Computed values

DFT (r2SCAN) predicts that Mo15Nb8PbTi8 [Immm, #71] has an a of 8.994 Å, a unit cell dimension b of 9.132 Å and a lattice parameter c of 12.82 Å.
DFT (r2SCAN) predicts that a tellurium-for-germanium substitution (TeGe) in thortveitite-type scandium pyrogermanate (1 in every 6 substituted) has an a of 6.639 Å, a unit cell dimension b of 8.526 Å, a lattice parameter c of 4.881 Å, an average bond length at the dopant site (4 nearest neighbors) of 1.971 Å and a volume change per atom of -0.506 %.
DFT (r2SCAN) predicts that a bismuth-for-indium substitution (BiIn) in antiperovskite InNTi3 (1 in every 8 substituted) has an a of 4.198 Å, an average bond length at the dopant site (12 nearest neighbors) of 2.954 Å and a volume change per atom of 1.251 %.
hybrid DFT (HSE06) predicts that a platinum-for-bismuth substitution (PtBi) (7-fold site) in bismuth niobate [P-1, #2] (with 25% platinum) has an a of 5.598 Å, a unit cell dimension b of 7.723 Å, a lattice parameter c of 7.973 Å and a volume change per atom of 1.887 %.
DFT (r2SCAN) gives BGaNb2 [P6_3/mmc, #194] an a of 3.206 Å, a lattice parameter c of 13.59 Å, a ρ of 7.311 g/cc, an average nearest-neighbor distance of 2.386 Å and a mean bond length at the B site for 6-fold coordination of 2.238 Å.
DFT (r2SCAN) predicts that Sr substituting for Ca in Ca2LaAgF8 [I4/mmm] (1 in 4) has an a of 5.630 Å, a lattice parameter c of 11.34 Å, an average bond length at the dopant site (8 nearest neighbors) of 2.484 Å and a volume change per atom of 2.494 %.
DFT (r2SCAN) gives Pd3Rh [Pm-3m, #221] an a of 3.880 Å.
DFT (r2SCAN) gives PdTiZr [I4mm, #107] an a of 3.192 Å, a lattice parameter c of 10.61 Å, a ρ of 7.540 g/cc, an average nearest-neighbor distance of 2.787 Å and a shortest interatomic distance of 2.712 Å.